## CeO2(110) (Fm-3m)/InTaO4(110) (P2/c)
r2SCAN+rVV10 results
work of separation: 2.77 J/m²
shortest distance across: 2.03 Å
interface dipole: -2.08 eV

## Pt(111) (Fm-3m)/LaBi(100) (Fm-3m)
r2SCAN+rVV10 results
work of separation: 2.70 J/m²
shortest distance across: 2.77 Å
contact potential: 2.04 eV

## Ta(110) (Im-3m)/YB2(10-11) (P6/mmm)
r2SCAN+rVV10 results
work of separation: 3.60 J/m²
shortest distance across: 2.37 Å
contact potential: 1.61 eV

## TiO2(100) (P42/mnm)/SrS2(100) (I4/mcm)
r2SCAN+rVV10 results
work of separation: 0.640 J/m²
shortest distance across: 2.46 Å
interface dipole: 0.923 eV

## P4/mmm TiAl(110) on Pbcn Mo2C(101)
r2SCAN+rVV10 results
work of separation: 3.78 J/m²
shortest distance across: 2.04 Å
contact potential: -0.152 eV

## Sm2O2S(01-11) (P-3m1)/RbLaO2(10-14) (R-3m), lattice match 2
r2SCAN+rVV10 results
work of separation: 0.965 J/m²
shortest distance across: 2.39 Å
interface dipole: 1.86 eV

## TiTc(100) (Pm-3m)/ScVO4(110) (I41/amd)
r2SCAN+rVV10 results
remark: this method failed a lab check: work of separation
work of separation: 2.09 J/m²

## Ti2N(101) covered by Sc(0001)
r2SCAN+rVV10 results
work of separation: 3.22 J/m²
work of adhesion (at most twice the metal's surface energy): 3.00 J/m²
contact angle: 0 degrees
spacing: 1.69 Å

## P63/mmc MoS2(0001) on Pn-3m SiC2N4(111)
r2SCAN+rVV10 results
work of separation: 0.0561 J/m²
shortest distance across: 2.30 Å
interface dipole: -0.743 eV

## LaSF(001) (P4/nmm)/MoSe2(0001) (P63/mmc)
r2SCAN+rVV10 results
work of separation: 0.303 J/m²
shortest distance across: 3.53 Å
interface dipole: 0.0715 eV

## CdSe(11-20) (P63mc)/Ca2SiO4(100) (Pnma)
r2SCAN+rVV10 results
work of separation: 0.554 J/m²
shortest distance across: 2.28 Å
interface dipole: 2.43 eV

## BaMg2P2(10-11) (P-3m1)/Ag3AsSe3(11-20) (R3c)
r2SCAN+rVV10 results
work of separation: 0.869 J/m²
shortest distance across: 2.42 Å
interface dipole: -1.54 eV

## ZnV2O6(001) (C2/m)/ThSe2(100) (Pnma)
r2SCAN+rVV10 results
work of separation: 1.01 J/m²
shortest distance across: 2.20 Å
interface dipole: 0.511 eV

## P6/mmm NdGa2(0001) on Fddd TiSi2(010)
r2SCAN+rVV10 results
work of separation: 2.53 J/m²
shortest distance across: 2.87 Å
contact potential: -0.799 eV

## MoP(0001) (P-6m2)/MoO2(101) (P42/mnm)
r2SCAN+rVV10 results
work of separation: 4.14 J/m²
shortest distance across: 1.97 Å

## Nb(110) (Im-3m)/Nb2GaC(0001) (P63/mmc)
r2SCAN+rVV10 results
work of separation: 5.10 J/m²
shortest distance across: 2.86 Å
contact potential: -0.0847 eV

## RaF2(111) (Fm-3m)/GaAs(111)B (F-43m)
r2SCAN+rVV10 results
work of separation: 0.375 J/m²
shortest distance across: 1.89 Å
interface dipole: -0.906 eV

## Ti3SiC2(0001) (P63/mmc)/W(100) (Im-3m), lattice match 3
r2SCAN+rVV10 results
work of separation: 6.24 J/m²
shortest distance across: 2.37 Å
contact potential: 0.748 eV

## Pm-3m ThRh3(100) on Fm-3m ThP(100)
r2SCAN+rVV10 results
work of separation: 4.31 J/m²
shortest distance across: 2.52 Å
contact potential: 1.87 eV

## PdCoO2(0001) (R-3m)/In(101) (I4/mmm)
r2SCAN+rVV10 results
work of separation: 3.67 J/m²
shortest distance across: 2.51 Å
contact potential: 0.425 eV

## Na3P(10-11) (P63/mmc)/RuSi(100) (P213)
r2SCAN+rVV10 results
work of separation: 1.38 J/m²
shortest distance across: 2.36 Å
interface dipole: -3.15 eV

## F-43m SiGe(110) on Pm-3m RbCaF3(110)
r2SCAN+rVV10 results
work of separation: 0.955 J/m²
shortest distance across: 1.70 Å
interface dipole: 1.80 eV

## InP(110) (F-43m)/BaWO4(001) (I41/a), lattice match 2
r2SCAN+rVV10 results
work of separation: 0.517 J/m²
shortest distance across: 2.34 Å
interface dipole: 0.733 eV

## bilayer NaW2O2Br6
r2SCAN+rVV10 results
work of separation: 0.242 J/m²
shear stiffness: 18.3 GPa/nm
gap between the layers' outermost nuclei: 2.35 Å